Formula	Case	Theory	Remark	Result
a (101) superlattice of rutile TiO2 and SiO2	1 and 3 cation planes in turn, stress-free, space group P21, the ideal rutile cell's axes	r2SCAN+rVV10	not checked against measurements; functionals disagree on how polar it is; undoped rutile TiO2 comes out much too soft	mean polar displacement Δ_Ti along a 0.000 Å; mean polar off-centring of titanium along the b axis 0.035 Å; average Ti polar off-centering along c 0.000 Å
SrTiO₃ in its perovskite form	(001) film at +2% biaxial strain, space group Ima2, pseudocubic axes a ≤ b	LDA	not checked against measurements; omits the quantum motion that keeps real SrTiO3 non-polar	mean polar displacement Δ_Ti along a 0.103 Å; mean polar off-centring of titanium along the b axis 0.102 Å; average Ti polar off-centering along c 0.000 Å
perovskite SrTiO3 with 3 Ba for Sr in 4 formula units	lowest arrangement found, (001) film at +2% biaxial strain, space group Pmm2, pseudocubic axes a ≤ b	r2SCAN+rVV10	not checked against measurements; for one orientation of the dopants; omits the quantum motion that keeps real SrTiO3 non-polar; includes local shifts around the defects	mean polar displacement Δ_Ti along a 0.150 Å; mean polar off-centring of titanium along the b axis 0.150 Å; average Ti polar off-centering along c 0.000 Å
rutile TiO2	(101) film at +1% biaxial strain, space group P1, the ideal rutile cell's axes	r2SCAN+rVV10	not checked against measurements; its symmetry isn't settled; undoped rutile TiO2 comes out much too soft	mean polar displacement Δ_Ti along a 0.000 Å; mean polar off-centring of titanium along the b axis 0.000 Å; average Ti polar off-centering along c 0.000 Å; ionic polarization calculated from formal charges 0.1 μC/cm²
rutile TiO₂ with 1 Ti replaced by Ca and 1 oxygen vacancy in a supercell of 8 formula units	most stable of the configurations tested, unstressed, monoclinic Cm, axes as in ideal rutile with a ≤ b	r2SCAN+rVV10	not checked against measurements; undoped rutile TiO2 comes out much too soft; includes local shifts around the defects	mean polar displacement Δ_Ti along a 0.013 Å; mean polar off-centring of titanium along the b axis 0.013 Å; average Ti polar off-centering along c 0.005 Å; ionic polarization calculated from formal charges 1.3 μC/cm²
perovskite BaTiO3 with 2 Nb for Ti and 1 Ba vacancy in 8 formula units	lowest arrangement found, stress-free, space group Cm, pseudocubic axes a ≤ b ≤ c	LDA	not checked against measurements; includes local shifts around the defects	mean polar displacement Δ_Ti along a 0.061 Å; mean polar off-centring of titanium along the b axis 0.061 Å; average Ti polar off-centering along c 0.100 Å
SrTiO₃ (perovskite, 8 f.u.) with Sc-for-Ti substitution (×1) and interstitial H (×1)	most stable configuration found, fully relaxed, P1 symmetry, pseudocubic a ≤ b ≤ c	PBEsol	not checked against measurements; its symmetry isn't settled; omits the quantum motion that keeps real SrTiO3 non-polar; includes local shifts around the defects	mean polar displacement Δ_Ti along a 0.023 Å; mean polar off-centring of titanium along the b axis 0.008 Å; average Ti polar off-centering along c 0.089 Å
anatase-phase TiO₂ in which 2 La and 1 Mo replace Ti atoms in a cell of 8 formula units	most favorable arrangement found, P1 symmetry, no external stress, a ≤ b in the ideal anatase frame	LDA	not checked against measurements; the anatase cell is probably only metastable; the anatase cell is partly reconstructed; includes local shifts around the defects	mean polar displacement Δ_Ti along a 0.001 Å; mean polar off-centring of titanium along the b axis 0.180 Å; average Ti polar off-centering along c 0.049 Å; ionic polarization calculated from formal charges 9.1 μC/cm²
rutile TiO2	(110) film clamped to the lattice of SnO2, space group Ima2, the ideal rutile cell's axes a ≤ b	PBEsol	not checked against measurements; undoped rutile TiO2 comes out much too soft	mean polar displacement Δ_Ti along a 0.000 Å; mean polar off-centring of titanium along the b axis 0.000 Å; average Ti polar off-centering along c 0.322 Å
(In + Sb)-doped rutile TiO₂ (8-f.u. cell, Ti sites substituted with 2 In and 2 Sb)	most stable of the configurations tested, unstressed, monoclinic Cm, axes as in ideal rutile with a ≤ b	PBEsol	not checked against measurements; functionals disagree on whether it's polar; undoped rutile TiO2 comes out much too soft; includes local shifts around the defects	mean polar displacement Δ_Ti along a 0.001 Å; mean polar off-centring of titanium along the b axis 0.001 Å; average Ti polar off-centering along c 0.090 Å
perovskite SrTiO3 with 1 Zr for Ti in 4 formula units	(111) film at +2% biaxial strain, space group P1, pseudocubic axes a ≤ b ≤ c	r2SCAN+rVV10	not checked against measurements; for one orientation of the dopants; omits the quantum motion that keeps real SrTiO3 non-polar; includes local shifts around the defects	mean polar displacement Δ_Ti along a 0.073 Å; mean polar off-centring of titanium along the b axis 0.071 Å; average Ti polar off-centering along c 0.098 Å
perovskite (SrTiO₃)_4 containing 1 Sr-site La and 1 Ti-site Al	lowest-energy arrangement identified, (001) epitaxial film, biaxial misfit strain 0%, P1, a_pc ≤ b_pc	LDA	not checked against measurements; for one orientation of the dopants; omits the quantum motion that keeps real SrTiO3 non-polar; includes local shifts around the defects	mean polar displacement Δ_Ti along a 0.002 Å; mean polar off-centring of titanium along the b axis 0.013 Å; average Ti polar off-centering along c 0.005 Å